When randomly distributed C interstitials in CoSi (space group No. 198) (concentration of 3.1 per 100 lattice sites, magnetic moments initialized parallel) is calculated with PBEsol (remark: the interstitials may not be on their most stable site), the crystallographic density D_x is 6.74 g/cc and the (V − V_perfect)/V_perfect at equal number of lattice sites (uncertainty ≥ 0.5 pp) is 2.5 %.

When F on O's site next to Sc on Hf's site in HfZrO4 (space group Pc) (polar orthorhombic phase, Hf and Zr in alternate (001) planes, charge -1, spin 1/2, on the O site with 2 Hf and 1 Zr at a mean 2.11 Å, about C1 symmetry) is calculated with DD-PBE0 on HSE06 geometries, the N↑ − N↓ summed over all F atoms is 0.01 electrons, the N↑ − N↓ summed over all Hf atoms is 0.13 electrons, the N↑ − N↓ summed over all O atoms is 0.30 electrons, the N↑ − N↓ summed over all Sc atoms is 0.00 electrons and the N↑ − N↓ summed over all Zr atoms is 0.56 electrons.

We ran PBEsol on HSE06 geometries on an O vacancy with added 2 F (charge 0; at the interface; nearest its centre are F at 1.0 Å, F at 1.6 Å and Si at 1.8 Å) in a stack of atomistic model 2 of the all-amorphous SiO2-on-InGaZnO4 stack (remark: atoms' shifts narrowly missed their lab check; one small model of the interface) and found that its Si 2p ΔBE due to the defect (initial state, single atom, r = 1.8 Å from the defect centre) is 0.31 eV, its O 1s ΔBE due to the defect (initial state, single atom, r = 2.3 Å from the defect centre) is 0.13 eV, its In 3d ΔBE due to the defect (initial state, single atom, r = 2.4 Å from the defect centre) is 0.03 eV, its O 1s ΔBE due to the defect (initial state, single atom, r = 2.4 Å from the defect centre) is 0.03 eV, its O 1s ΔBE due to the defect (initial state, single atom, r = 2.7 Å from the defect centre) is -0.17 eV and its In 3d ΔBE due to the defect (initial state, single atom, r = 2.8 Å from the defect centre) is -0.07 eV.

We ran PBEsol on perovskite SrZrO3 with 1 Al substituting for Zr and 1 H interstitial per 8 formula units (minimum-energy configuration among those sampled, fully optimized, P1 symmetry, a ≤ b ≤ c in pseudocubic notation) (remark: the same calculation in PBEsol on the r2SCAN+rVV10 structure missed its lab check) and found that its ion-clamped dielectric constant in the a direction is 4.60, its clamped-ion permittivity along the b axis is 4.43 and its cc component of the high-frequency dielectric tensor ε_∞ is 4.59.

When atomic N on the Si-terminated C49-TiSi2(021) surface (axes a < c < b, 1.2 N atoms/nm², most stable site) is calculated with RPBE on rescaled rev-vdW-DF2 geometries (remark: the same calculation in rev-vdW-DF2 missed its lab check on pure metals; the real surface would probably be partly covered by its own adatoms), the binding energy of N to the surface with respect to gaseous NH3 minus 3/2 H2 (negative when exothermic) is -0.01 eV.

When a Fe–Si defect pair (Fe_Ga–Si_Ga) in wurtzite GaN (charge 0, C1 symmetry, local vibrational mode: the 2nd highest of 8, mainly a stretch of N-Si) is calculated with r2SCAN (remark: may lie within the host's longitudinal optical band), the fractional contribution to the mode's kinetic energy from the larger contributor of 2 nitrogen atoms 1.79 Å from the defect's silicon is 0.49, the fraction of the mode's kinetic energy localized on the defect's Si atom is 0.21, the mode kinetic energy fraction on N at 1.79 Å from the defect Si atom (lower value of 2 such neighbors) is 0.05 and the angle between the c axis and the displacement of the defect Si atom is 82 degrees.

We ran r2SCAN+rVV10 with HSE06 band edges on C at an interstitial site (C_i) in paraguanajuatite (Bi2Se3) (remark: a lower state may be missing; spin-orbit coupling matters here, and is left out; a charge may not be stable; this method missed its lab check) and found that its ε(0/+) − E_v is 0.53 eV and its E_c − ε(0/+) is 0.28 eV.

When the arsenic recoil atom in AlAs (space group No. 216) (144-atom simulation box at 0 K, one trajectory at recoil energy 29.7 eV, 4 bonded Al neighbours, knock-on along [-0.2 -1 -0.57] at 29° to the direction towards one of them, Al atom 2.1 Å forward along the recoil axis and 1.2 Å off it) is calculated with r2SCAN molecular dynamics, the PKA displacement magnitude Δr(t = 59.87 fs) is 3.40 angstrom, the PKA displacement magnitude Δr(t = 88.84 fs) is 4.03 angstrom, the PKA displacement magnitude Δr(t = 135.83 fs) is 4.56 angstrom, the PKA displacement magnitude Δr(t = 201.09 fs) is 5.25 angstrom, the PKA displacement magnitude Δr(t = 303.67 fs) is 5.16 angstrom and the PKA displacement magnitude Δr(t = 452.09 fs) is 4.82 angstrom.

When an Au–Cr defect pair (Au_Si–Cr_i) in diamond cubic Si (space group No. 227) (total magnetic moment 2 μB for q = +1 and 3 μB for q = 0) is calculated with r2SCAN (remark: may be a broken-symmetry spin state; such barriers missed their lab check, and real ones can be far lower), the E_b (Marcus), electron capture, q = +1 is 1.41 eV and the E_b (Marcus), hole capture, q = 0 is 0.01 eV.

When In in place of one Co atom in the top plane of the Co/Si-terminated CoSi2(110) surface (In relaxes off the site) is calculated with r2SCAN+rVV10 on rescaled rev-vdW-DF2 geometries (remark: the same calculation in rev-vdW-DF2 missed its lab check on pure metals), the substitution energy ΔE_sub (In source: InH3 gas minus 3/2 H2, Co sink: bulk ferromagnetic Co) is -1.55 eV and the energy of segregation from the corresponding site 3.8 Å deep to this site (negative if favorable) is -3.31 eV.

We ran PBEsol on r2SCAN+rVV10 geometries on Al in place of Hf at the 180° domain wall on (010) in polar orthorhombic (Pca21) HfO2 (with the tetragonal pattern kept and the polar layers in register, at +1% biaxial strain across the polar axis, charge -1, defect at (0, 0, 0) of the non-polar parent's cell, one defect per 53 Å² of wall, wall moving with oxygen staying in its cation tetrahedron) (remark: not checked against measurements) and found that its pristine-wall migration barrier for the same area of wall is 0.288 eV.

We ran PBEsol ΔSCF on r2SCAN+rVV10 geometries on a C atom (bonded to 3 H and C; 2.9 Å above the adsorbate-free surface's top heavy atom; one of 2 alike) of intact adsorbed AlEt3 on bare (110) face of GaAs (surface coverage 0.74 nm⁻²) (remark: its lab check passed, but had no case like this; partly dissociated, with a bond stretched by over 18%) and found that its E_B(C 1s) (adsorbate-free surface E_vac = 0, calibrated to one experimental line) is 289.51 eV.

We ran r2SCAN ΔSCF on r2SCAN+rVV10 geometries on a C atom (in C9H17N2Zr; bonded to 3 H and N; 0.9 Å above the adsorbate-free surface's top heavy atom) of the adsorbed product of the step O-H* + ZrCp(NMe2)3 → O-Zr(C5H5)(NMe2)2* + HNMe2 on hydroxyl-terminated bixbyite In2O3(111) with 3.4 bridging OH groups per square nanometer (surface coverage 0.56 nm⁻²) (remark: not checked against measurements; the product may have lower forms) and found that its C 1s binding energy shift with respect to C bound to 3 H and one N in gas-phase CpZr(NMe2)3 is -0.46 eV, its initial-state part of the C 1s shift (relative to C bonded to 3 H and N in gaseous ZrCp(NMe2)3) is 0.83 eV and its screening part of the C 1s XPS binding-energy shift relative to C bonded to 3 H and one N in gas-phase CpZr(NMe2)3 is -1.29 eV.

When the band of the Mo-N stretch of N bonded to Mo and Si (mixed with the Si-N stretch of N bonded to Mo and Si; twist of NH2 bonded to two Si; one mode per cell) at the reacting site before the step N-MoF5* + N2H4 → N-MoF4(NHNH2)* + HF (earlier: MoF6 binds at N-H and loses F as HF; one surface proton had also moved) on β-Si3N4(0001) surface terminated with 6.0 NH2 and 6.0 NH per nm² (1.5 nm² surface cell) is calculated with PBEsol (remark: such values missed their lab check in r2SCAN+rVV10), the harmonic wavenumber is 1071 cm⁻¹.

When a Si–Sn defect pair (Si_Hf–Sn_Hf) in baddeleyite-type HfO2 (charge -1, spin 1/2, about C1 symmetry, nucleus: O with 1 Si at 1.67 Å and 2 Hf at 2.35 to 2.45 Å, 2.86 Å from the atom with the most spin) is calculated with r2SCAN on HSE06 geometries (remark: this charge is never the stable one), the nuclear quadrupole coupling constant of ¹⁷O is -5.20 MHz and the Voronoi spin population of the atom is 0.050 electrons.

We ran HSE06 on Ga on Si's site next to interstitial Cu in α-quartz SiO2 (space group P3221) (charge -1, spin 1/2, about C1 symmetry, nucleus: Si with 4 O at 1.64 to 1.72 Å and 1 Cu at 2.34 Å, 2.34 Å from the atom with the most spin) (remark: this charge is never the stable one; the isotropic part lacks core polarization) and found that its ²⁹Si A-tensor principal component of least magnitude is -278 MHz, its ²⁹Si A-tensor principal component of second-largest magnitude is -281 MHz and its largest-magnitude principal component of A(²⁹Si) is -342 MHz.

When an In atom (with a share of the trapped electrons; neighbours O at 2.15, 2.15, 2.19 and 2.59 Å; nearest metal In at 2.78 Å; 3.63 Å from the defect) at interstitial H (charge -1; as a hydroxyl; nearest metals Zn at 2.4 Å, In at 2.5 Å, Zn at 2.8 Å, Zn at 2.8 Å and Zn at 2.9 Å) in amorphous InZnO_x (In/Zn = 2/1) is calculated with LAK ΔSCF on r2SCAN geometries (remark: not checked against measurements; a learned potential made the glass; it may ionize in a larger cell; metals trap two of the electrons, and in HSE06 such forms are almost never as stable as charge +1; includes a lasting rearrangement of the glass; without the cell's charged background, about 0.2 eV higher per unit of positive charge), the In 3d chemical shift in binding energy, referenced to the average of all In sites in the defect-free film is -0.23 eV.

When Ge–O rupture in Ge(GeH3)2(OH)–OGeH3 by HF2⁻ in aqueous medium (cluster model, native GeOx) (3 additional explicit water molecules, 1 M etchant, associative mechanism) is calculated with r2SCAN-D4/SMD//B3LYP-D4 (remark: this method missed its lab check; no saddle was found, so a constrained structure stands in for it; in ωB97M-V/SMD it lies below a neighboring minimum, so is no barrier from that side), the Gibbs free energy change ΔG on going from the separated reactants to the second TS (Ge–O scission) at 25 °C is 29.3 kJ/mol.

When an isolated W adatom on Mo(110) whose top layer contains Pd at a fraction of 1/4 is calculated with r2SCAN+rVV10 (remark: the added element's arrangement is assumed), the place-exchange energy with a surface atom is -2.215 eV.

We ran HSE06 on Ni on Sc's site in cubic Sc2O3 (space group Ia-3) (on the 8a site with 6 O neighbours at a mean 2.12 Å) and found that its minimum Ni–O interatomic distance in charge state +3 is 1.92 angstrom, its magnitude of the Ni displacement from its lattice site for defect charge +3 is 0.00 angstrom, its minimum Ni–O interatomic distance in charge state +1 is 1.92 angstrom, its magnitude of the Ni displacement from its lattice site for defect charge +1 is 0.00 angstrom, its minimum Ni–O interatomic distance in charge state 0 is 1.95 angstrom and its magnitude of the Ni displacement from its lattice site for defect charge 0 is 0.00 angstrom.

We ran rev-vdW-DF2//r2SCAN+rVV10 on the removal of one surface atom as SiH4(g) on initially unpassivated 4H-SiC(11-20) with 14.9 nm⁻² adsorbed H (1.07 nm² supercell) (remark: not checked against measurements; an upper bound) and found that its minimum removal energy over the sites sampled, any ligands coming from the surface is 7.10 eV.

When a Hf–Ti defect pair (Hf_Zr–Ti_Zr) in m-ZrO2 (charge -1, spin 1/2, about C1 symmetry, nucleus: Ti with 7 O at 2.03 to 2.34 Å, part of the defect and with the most spin) is calculated with r2SCAN on HSE06 geometries (remark: not checked against measurements), the e²qQ/h of ⁴⁷Ti is 58.9 MHz.

When diffusion of the N self-interstitial along the Σ11 (113)[1-10] symmetric tilt grain boundary in rock-salt TiN is calculated with r2SCAN (remark: not checked against measurements), the defect segregation energy, E_seg, from the TiN bulk to the boundary (negative for attraction) is -5.31 eV.

When a regular near-interface Si-O bond for (100)-oriented orthorhombic Hf0.5Zr0.5O2 on amorphous SiO2 (0.6 Å into the amorphous SiO2 from interface 1, total charge 0, reaction: Si-O + HCl → Si-Cl + H-O) is calculated with r2SCAN (remark: one path at one site in one model; not checked against measurements), the formation energy of the initial state from the neutral site and gas-phase HCl is -0.23 eV, the transition-state energy relative to the isolated neutral site and gas-phase HCl is 2.75 eV and the final-state energy on the reaction path, measured from the unreacted neutral site and isolated HCl is 0.74 eV.

We ran HSE06 on a substitutional potassium impurity at the zinc site in ordered ZnSe0.25S0.75 (space group P-43m, cubic) (chemically ordered alloy) (remark: a lower state may be missing; a further charge may be stable; not checked against measurements) and found that its q_max (stable charge states) is 1 e and its minimum stable charge state is -1 e.

We ran r2SCAN with half a core hole on an O atom (of a hydroxyl; neighbours Ga at 2.03 Å (which has 5 O), In at 2.08 Å (4 O); H at 0.981 Å; 0.98 Å from the defect) at interstitial H (charge +1; as a hydroxyl; nearest metals Ga at 2.4 Å, In at 2.7 Å, Ga at 2.8 Å, Zn at 2.9 Å and In at 3.5 Å) in amorphous InGaZnO4 with a low mass density of 5.53 g cm⁻³ (remark: such values missed their lab check; a learned potential made the glass) and found that its O K-edge onset energy relative to that of the same atom in the defect-free cell is 1.77 eV and its O K-edge XANES centroid shift (same atom, with defect minus without) is 1.35 eV.

When a Ru-for-Al substitution (Ru_Al) in alpha-Al2O3 (charge 0, spin 1/2, about C3 symmetry, nucleus: Ru with 6 O at 2.00 to 2.03 Å, part of the defect and with the most spin) is calculated with r2SCAN on HSE06 geometries (remark: transition-metal guests' couplings missed their lab check; the orbital term is left out, and may be large), the A_iso(¹⁰¹Ru) is 88.4 MHz and the axial component b of the ¹⁰¹Ru hyperfine tensor (A∥ = A_iso + 2b) is -29.2 MHz.

We ran r2SCAN+rVV10 on a perovskite cell of 8 BaTiO3 units with co-substitution of 6 Ba by Ca and 6 Ti by Hf (unstressed Cc phase, one quasi-random configuration, a ≤ b ≤ c in the pseudocubic frame) (remark: not checked against measurements) and found that its a is 3.990 angstrom, its unit-cell edge length b is 3.990 angstrom, its c is 4.012 angstrom and its volume per formula unit is 63.87 Å3.

When an In atom (bonded to 6 O at 2.02 to 2.46 Å) in amorphous In-Zn oxide (In:Zn = 5:1) (defect-free, quenched sample 3) is calculated with HSE06 on r2SCAN geometries (remark: such values missed their lab check, which had only other elements; a learned potential made the glass), the ¹¹⁵In quadrupolar coupling constant C_Q is 347 MHz.

We ran PBEsol on HSE06 geometries on a F–Mg defect pair (F_O–Mg_Ga) in monoclinic Ga2O3 (charge +1, spin 1/2, on the O site with 3 Ga at a mean 1.91 Å and the Ga site with 6 O at a mean 2.00 Å, about C1 symmetry, nucleus: F with 1 Ga at 1.90 Å and 1 Mg at 2.11 Å, part of the defect, 3.1 Å from the atom with the most spin) (remark: in a test radical the isotropic part was over 25% off the all-electron value) and found that its Fermi contact hyperfine constant for ¹⁹F is -3.43 MHz and its axial component b of the fluorine-19 hyperfine interaction (A∥ = a_iso + 2b) is 0.28 MHz.

When gaseous TiCl3(NEt2) (name: trichloro(diethylamido)titanium) is calculated with G0W0@ωB97X-D3(BJ)//ωB97X-D3(BJ) (remark: not checked against measurements), the electron binding energy of occupied level 13, numbered downward from the highest with degenerate levels taken together is 14.2 eV, the electron binding energy of occupied level 14, numbered downward from the highest with degenerate levels taken together is 15.1 eV, the electron binding energy of occupied level 15, numbered downward from the highest with degenerate levels taken together is 16.8 eV, the electron binding energy of occupied level 16, numbered downward from the highest with degenerate levels taken together is 17.2 eV, the electron binding energy of occupied level 17, numbered downward from the highest with degenerate levels taken together is 19.5 eV and the electron binding energy of occupied level 18, numbered downward from the highest with degenerate levels taken together is 21.7 eV.

When an O atom (bonded to 1 In, 1 Ga and 2 Zn; to 1 Ga and 3 Zn without the defect; 3.75 Å from the defect) at an O vacancy (charge +2; the missing O was bonded to 2 In and 1 Zn; nearest metals Zn at 2.1 Å, In at 2.4 Å, In at 2.8 Å, Zn at 3.1 Å and Zn at 3.1 Å) in amorphous In-Ga-Zn oxide (In:Ga:Zn = 2:1:3) is calculated with LAK on r2SCAN geometries (remark: such values missed their lab check; a learned potential made the glass; includes a lasting rearrangement of the glass), the ¹⁷O C_Q is -1.09 MHz.